Calculated properties

With HISS+SOC, we obtain for a (010) slab of monoclinic BaScCuTe3 (#11) (t_film = 8.5 Å) (remark: doubtful: it includes the strain energy of another functional's geometry) a surface energy per unit area of 0.5 J/m^2.